DFT results

| crystal | space group | theory | result |
|---|---|---|---|
| ZrNb₃MoN₅ | Imm2 | TM | density of states within about 0.2 eV of the Fermi level 0.335 states/eV per atom |
| Sc₃Hf₂TaPt₆ | Cmmm | DFT (PBEsol) | lowest optical phonon at the zone centre (negative if imaginary) -35.20 cm⁻¹ |